First-principles data

HSE06 hybrid DFT gives rhombohedral ordered Mo1.5W0.5O3 in R3, No. 146 (remark: doubtful: it includes the strain energy of another functional's geometry) a formation energy of -1.7 eV atom⁻¹. DFT (PBEsol) predicts that monoclinic NiPt2Mg8 in C2/m, No. 12 has a formation energy of -0.4 eV atom⁻¹. HSE06 hybrid DFT predicts that LuGaO3 in R-3c has a formation energy of -2.7 eV atom⁻¹. r2SCAN meta-GGA gives rhombohedral Al2CoTi in R-3m, No. 166 a formation energy of -0.2 eV atom⁻¹. HSE06 hybrid DFT predicts that triclinic BiIrSr2O6 in P-1, No. 2 (remark: not the ground state; doubtful) has a formation energy of -1.7 eV atom⁻¹. r2SCAN meta-GGA gives monoclinic CrNbHfN3 in C2/m, No. 12 (remark: not the ground state) a formation energy of -1.3 eV atom⁻¹. DFT (PBEsol) gives Zr3Co in Cmcm a formation energy of -0.2 eV atom⁻¹. r2SCAN meta-GGA gives orthorhombic RhCo7Cr in Imm2, No. 44 (remark: doubtful: the cells may be in different spin or electronic states, so their differences needn't come from the stated change) a formation energy of 0.1 eV atom⁻¹. BEEF-vdW gives orthorhombic Ti5C4O in Immm, No. 71 (remark: doubtful: it includes the strain energy of another functional's geometry) a formation energy of -1.3 eV atom⁻¹. SOGGA gives tetragonal SnMnFe2N in P4/mmm, No. 123 (remark: doubtful: it includes the strain energy of another functional's geometry) a formation energy of -0.2 eV atom⁻¹. optB88-vdW predicts that monoclinic ordered SnSe0.25S0.25Te0.5 in Pm, No. 6 has a formation energy of -0.4 eV atom⁻¹. PET-OMat-S (machine-learned potential) predicts that orthorhombic ordered Cu2Zn0.5Cd0.5AlTe4 in Amm2, No. 38 has a formation energy of -0.3 eV atom⁻¹. DFT-LDA gives Os5Ru4As6 in R3 (remark: doubtful: it includes the strain energy of another functional's geometry) a formation energy of 0.4 eV atom⁻¹. GAM gives orthorhombic Tl4CsI5 in Immm, No. 71 (remark: doubtful: it includes the strain energy of another functional's geometry) a formation energy of -1.0 eV atom⁻¹. DFT (PBEsol) predicts that orthorhombic In3Mg2Ca3 in Immm, No. 71 has a formation energy of -0.3 eV atom⁻¹. HSE06 hybrid DFT gives Ir4NiPd4 in Imm2 a formation energy of 0.2 eV atom⁻¹.